Simulation summary

Zn$_{2}$Ni$_{5}$As in I4/mmm, (100) surface plane, film 5.4 angstroms in thickness / DFT-HSE06 / WF: 4.6 eV
Al$_{2}$Ga$_{5}$As$_{3}$Sb$_{4}$ in Imm2, neutral Ga-on-Sb antisite (Ga$_{Sb}$) (next to 2 Al and 2 Ga), 28-atom supercell / DFT-r2SCAN / average outward breathing displacement of the defect's nearest neighbours: -0.133 Å / max. displacement of host atoms: 0.178 Å
TiTa$_{2}$Si$_{3}$C$_{6}$ in P3m1, neutral Si-on-Ta antisite (Si$_{Ta}$) (site 2 of 2), 36-atom supercell / DFT-HSE06 / D(E) averaged from about 0.4 eV below to about 0.4 eV above E$_{F}$: 0.205 states/eV per atom
In$_{2}$ZnSc in Cmcm, (001) surface plane, film 9.9 angstroms in thickness / r2SCAN+rVV10 / computed E$_{g}$: 0.0 eV